{"compound": "S diffusion along the coincidence interface of Rh(111) with N-terminated wurtzite AlN(000-1)", "system": "matched at 4:3 surface cells, rotated by 30°, AlN strained by -0.1% and -0.1%", "method": "DFT-PBEsol", "remark": "the same calculation in r2SCAN missed its lab check; an idealized interface; may depend on the cell's width", "energy of the pair of substitutional S and a vacancy on Rh sites above the most stable state of S there [eV]": 0.27}